First-principles data

compound  system  functional  remark  ¹⁷O C_Q [MHz]
amorphous InGaZnO4 with a low mass density of 4.75 g cm⁻³  O atom (bonded to 2 In and 1 Ga; 3.45 Å from the defect) at an O vacancy (charge +2; the missing O was bonded to 3 In; nearest metals In at 2.2 Å, In at 2.3 Å, In at 2.6 Å, Ga at 3.3 Å and Zn at 3.7 Å)  LAK on r2SCAN geometries  such values missed their lab check; a learned potential made the glass; includes a lasting rearrangement of the glass  3.74